HISS run on VCuK2Se4 [Fddd], (100) face, 5.5 Å thick finished: largest spin moment on one atom = 2.109 μB
HISS run on KIrF6 [R-3m], (11-20) surface, 3.8 Å film finished: largest spin moment on one atom = 1.192 μB
DFT-PBEsol run on Ca2NiTe4O10Cl2 [P-1] finished: largest spin moment on one atom = 1.493 μB
DFT-PBEsol run on LiCrBr4, sheet finished: largest spin moment on one atom = 2.855 μB
HISS run on MoKPO5Cl [P4/nmm], (100) face, 12.9 Å thick finished: largest spin moment on one atom = 0.514 μB
DFT-HSE06 run on dittmarite-type KH2NiPO5, (100) face, 11.0 Å thick finished: largest spin moment on one atom = 1.763 μB
CAM-B3LYP run on Ga2GeO5 [Pnnm], Nb substituting for Ge, 1 in 4 (remark: doubtful: differences from other cells or methods may come from unequal k-meshes, smearings or other settings) finished: largest spin moment on one atom = 0.509 μB
r2SCAN+D3(BJ) run on SiSTe [P-1], Sb substituting for Si, 1 in 12 finished: largest spin moment on one atom = 0.162 μB
DFT-PBEsol run on InRuO4, (001) thin film, thickness t ≈ 8 Å (ordered-cell indices), S substitution at the outermost O sites (remark: doubtful) finished: largest spin moment on one atom = 0.134 μB
DFT-HSE06 run on Co2V2O7 [C2/m], (010) surface, 8.5 Å film finished: largest spin moment on one atom = 2.678 μB
TASK run on CsCrSe2 [R-3m] finished: largest spin moment on one atom = 3.569 μB
r2SCAN+D4 run on Ga3In12SiN14 [I-4] finished: largest spin moment on one atom = 0.255 μB
HSEsol run on La2GdO3, (10-10) thin film, thickness t ≈ 9 Å (ordered-cell indices), Lu substitution at the outermost La sites finished: largest spin moment on one atom = 6.994 μB
GAM run on NiCdC2O6 [R-3] finished: largest spin moment on one atom = 1.573 μB
DFT-PBEsol run on AlGaMnO4 [Cmcm] (remark: not the ground state) finished: largest spin moment on one atom = 4.294 μB
DFT-HSE06 run on UCs2S4 [I4/mmm], tantalum substitutional on uranium, 1-in-5 replacement finished: largest spin moment on one atom = 0.114 μB